Computed values

| crystal | symmetry | system | functional | remark | result |
|---|---|---|---|---|---|
| olivine-type MgAl2S4 | - | conduction-band electrons | HSE06+SOC | - | thermopower at 300 K for a doping level of 1e+21 cm⁻³ -32 μV K⁻¹ |
| Rb2ThF6 | P-62m | p-type carriers | HSE06+SOC | The holes are so heavy that they may hop rather than move in bands, which the calculation assumes | thermopower at 300 K for a doping level of 1e+18 cm⁻³ 761 μV K⁻¹; thermopower at 300 K for a doping level of 1e+19 cm⁻³ 563 μV K⁻¹; thermopower at 300 K for a doping level of 1e+20 cm⁻³ 364 μV K⁻¹; thermopower at 300 K for a doping level of 1e+21 cm⁻³ 169 μV K⁻¹ |
| Sb4S3 | R-3m | holes | r2SCAN+SOC | The undoped crystal's own electrons and holes change the coefficient by 10 μV/K or more up to 10²⁰ per cm³ at 300 K, up to 10²¹ at 600 K and up to 10²¹ at 900 K, and the second set's often at heavier doping and lower temperature too. Those values, of which some even have their sign reversed, hang on the overlap, and on giving electrons and holes the same relaxation time. r2SCAN can close a real gap. HSE06 gives these bands no gap | thermopower at 300 K for a doping level of 1e+21 cm⁻³ -9 μV K⁻¹ |
| ordered PbZr0.8Ti0.2O3 | Cm | conduction-band electrons | HSE06+SOC | - | thermopower at 300 K for a doping level of 1e+18 cm⁻³ -487 μV K⁻¹; thermopower at 300 K for a doping level of 1e+19 cm⁻³ -292 μV K⁻¹; thermopower at 300 K for a doping level of 1e+20 cm⁻³ -118 μV K⁻¹; thermopower at 300 K for a doping level of 1e+21 cm⁻³ -31 μV K⁻¹ |
| C14H8Li2O4 | P21/c | electrons | HSE06+SOC | - | thermopower at 300 K for a doping level of 1e+21 cm⁻³ -93 μV K⁻¹ |
| orthorhombic Y2W3O12 | - | conduction-band electrons | HSE06 | - | thermopower at 300 K for a doping level of 1e+21 cm⁻³ -50 μV K⁻¹ |
| M-type LuTaO4 | C2/c | p-type carriers | HSE06+SOC | - | thermopower at 300 K for a doping level of 1e+18 cm⁻³ 622 μV K⁻¹; thermopower at 300 K for a doping level of 1e+19 cm⁻³ 425 μV K⁻¹; thermopower at 300 K for a doping level of 1e+20 cm⁻³ 234 μV K⁻¹; thermopower at 300 K for a doping level of 1e+21 cm⁻³ 87 μV K⁻¹ |
| K2SO3 | P-3m1 | conduction-band electrons | HSE06+SOC | - | thermopower at 300 K for a doping level of 1e+18 cm⁻³ -663 μV K⁻¹; thermopower at 300 K for a doping level of 1e+19 cm⁻³ -466 μV K⁻¹; thermopower at 300 K for a doping level of 1e+20 cm⁻³ -274 μV K⁻¹; thermopower at 300 K for a doping level of 1e+21 cm⁻³ -122 μV K⁻¹ |
| Ba6Mg7H26 | Immm | conduction-band electrons | r2SCAN+SOC | - | thermopower at 300 K for a doping level of 1e+21 cm⁻³ -24 μV K⁻¹ |
| CdS | P6_3mc | conduction-band electrons | HSE06+SOC | - | thermopower at 300 K for a doping level of 1e+20 cm⁻³ -27 μV K⁻¹ |
| TaNiTe5 | Cmcm | electrons | HSE06+SOC | - | thermopower at 300 K for a doping level of 1e+20 cm⁻³ -1 μV K⁻¹; thermopower at 300 K for a doping level of 1e+21 cm⁻³ -3 μV K⁻¹ |
| Ba4OCl6 | P6_3mc | conduction-band electrons | HSE06+SOC | - | thermopower at 300 K for a doping level of 1e+20 cm⁻³ -70 μV K⁻¹ |
| Na2CuP | Cmcm | holes | HSE06+SOC | - | thermopower at 300 K for a doping level of 1e+18 cm⁻³ 452 μV K⁻¹; thermopower at 300 K for a doping level of 1e+19 cm⁻³ 260 μV K⁻¹; thermopower at 300 K for a doping level of 1e+20 cm⁻³ 107 μV K⁻¹; thermopower at 300 K for a doping level of 1e+21 cm⁻³ 69 μV K⁻¹ |
| ordered MoTe0.5SeS0.5 | P3m1 | conduction-band electrons | r2SCAN+SOC | The undoped crystal's own electrons and holes change the coefficient by 10 μV/K or more up to 10²⁰ per cm³ at 300 K, up to 10²⁰ at 600 K and up to 10²⁰ at 900 K, and the second set's often at heavier doping and lower temperature too. Those values, of which some even have their sign reversed, hang on the overlap, and on giving electrons and holes the same relaxation time. r2SCAN can close a real gap. HSE06 gives these bands no gap | thermopower at 300 K for a doping level of 1e+19 cm⁻³ 17 μV K⁻¹; thermopower at 300 K for a doping level of 1e+21 cm⁻³ -8 μV K⁻¹ |
| KZn2(BO3)Br2 | R32 | p-type carriers | HSE06+SOC | - | thermopower at 300 K for a doping level of 1e+18 cm⁻³ 596 μV K⁻¹; thermopower at 300 K for a doping level of 1e+19 cm⁻³ 398 μV K⁻¹; thermopower at 300 K for a doping level of 1e+20 cm⁻³ 211 μV K⁻¹; thermopower at 300 K for a doping level of 1e+21 cm⁻³ 84 μV K⁻¹ |
| LaCuSi | P63/mmc | electrons | r2SCAN+SOC | The undoped crystal's own electrons and holes change the coefficient by 10 μV/K or more up to 10²¹ per cm³ at 300 K, up to 10²¹ at 600 K and up to 10²¹ at 900 K, and the second set's often at heavier doping and lower temperature too. Those values hang on the overlap, and on giving electrons and holes the same relaxation time. r2SCAN can close a real gap. HSE06 gives these bands no gap | thermopower at 300 K for a doping level of 1e+18 cm⁻³ -9 μV K⁻¹; thermopower at 300 K for a doping level of 1e+19 cm⁻³ -9 μV K⁻¹ |
| MgSn2O3 | Pnma | p-type carriers | r2SCAN+SOC | - | thermopower at 300 K for a doping level of 1e+21 cm⁻³ 24 μV K⁻¹ |
| Dy3AlC | Pm-3m | holes | HSE06 | - | thermopower at 300 K for a doping level of 1e+18 cm⁻³ -32 μV K⁻¹; thermopower at 300 K for a doping level of 1e+19 cm⁻³ -30 μV K⁻¹; thermopower at 300 K for a doping level of 1e+20 cm⁻³ -7 μV K⁻¹; thermopower at 300 K for a doping level of 1e+21 cm⁻³ 40 μV K⁻¹ |
| LiH3As2O7 | C2/m | p-type carriers | HSE06+SOC | The holes are so heavy that they may hop rather than move in bands, which the calculation assumes | thermopower at 300 K for a doping level of 1e+18 cm⁻³ 728 μV K⁻¹; thermopower at 300 K for a doping level of 1e+19 cm⁻³ 530 μV K⁻¹; thermopower at 300 K for a doping level of 1e+20 cm⁻³ 333 μV K⁻¹; thermopower at 300 K for a doping level of 1e+21 cm⁻³ 151 μV K⁻¹ |
| BaAl(BO3)F2 | P-62c | conduction-band electrons | HSE06+SOC | - | thermopower at 300 K for a doping level of 1e+18 cm⁻³ -391 μV K⁻¹; thermopower at 300 K for a doping level of 1e+20 cm⁻³ -62 μV K⁻¹ |
| YCuSeS | P3m1 | p-type carriers | HSE06+SOC | - | thermopower at 300 K for a doping level of 1e+18 cm⁻³ 502 μV K⁻¹; thermopower at 300 K for a doping level of 1e+19 cm⁻³ 306 μV K⁻¹; thermopower at 300 K for a doping level of 1e+20 cm⁻³ 132 μV K⁻¹; thermopower at 300 K for a doping level of 1e+21 cm⁻³ 50 μV K⁻¹ |
| CdO | R3m | p-type carriers | HSE06+SOC | - | thermopower at 300 K for a doping level of 1e+18 cm⁻³ 619 μV K⁻¹; thermopower at 300 K for a doping level of 1e+19 cm⁻³ 422 μV K⁻¹; thermopower at 300 K for a doping level of 1e+20 cm⁻³ 234 μV K⁻¹; thermopower at 300 K for a doping level of 1e+21 cm⁻³ 92 μV K⁻¹ |
| Sr2SnS3F2 | Pnma | p-type carriers | HSE06+SOC | - | thermopower at 300 K for a doping level of 1e+18 cm⁻³ 600 μV K⁻¹; thermopower at 300 K for a doping level of 1e+19 cm⁻³ 403 μV K⁻¹; thermopower at 300 K for a doping level of 1e+20 cm⁻³ 218 μV K⁻¹; thermopower at 300 K for a doping level of 1e+21 cm⁻³ 78 μV K⁻¹ |
| Sr3In4Pb | Cmcm | conduction-band electrons | r2SCAN+SOC | The undoped crystal's own electrons and holes change the coefficient by 10 μV/K or more up to 10²¹ per cm³ at 300 K, up to 10²¹ at 600 K and up to 10²¹ at 900 K, and the second set's often at heavier doping and lower temperature too. Those values, of which some even have their sign reversed, hang on the overlap, and on giving electrons and holes the same relaxation time. r2SCAN can close a real gap. HSE06 gives these bands no gap | thermopower at 300 K for a doping level of 1e+18 cm⁻³ 1 μV K⁻¹; thermopower at 300 K for a doping level of 1e+19 cm⁻³ 1 μV K⁻¹ |